Simulation summary

We ran ωB97M-V//ωB97X-D3(BJ) on gaseous SnMe(NMe2)2⁺ (cation of: bis(dimethylamido)(methyl)tin) and found that its ground-state spin multiplicity is 1.
When the gas-phase reaction SiCl3OCH3 → SiCl3OCH2 + H is calculated with r²SCAN+rVV10//PBE0-D3(BJ) (remark: not checked against measurements), the reaction enthalpy at 298 K is 391.8 kJ/mol.
We ran RPBE ΔSCF on r²SCAN+rVV10 geometries on an N atom (in C2H6N; bonded to 2 C, and to 2 W of the surface; one of 2 alike) of reacted Sn(NMe2)4 (split into C4H12N2Sn (on W) and 2 × C2H6N (on W)) on adsorbate-free W(110) (coverage 0.88 per nm²) (remark: not checked against measurements; other products may be lower) and found that its core-level N 1s binding-energy shift (relative to N bonded to 2 C and Sn in gaseous Sn(NMe2)4, after adding the adsorbate-free surface's work function) is -0.01 eV.
When OH adsorbed on hydroxylated hexagonal La2O3(0001), with 10.0 OH per nm² (coverage 0.83 per nm², intact) is calculated with RPBE-D3//r²SCAN+rVV10 (remark: not checked against measurements; one of several forms of this termination; the surface is metastable, as it has a lower form), the adsorption energy (negative if bound) is -1.59 eV.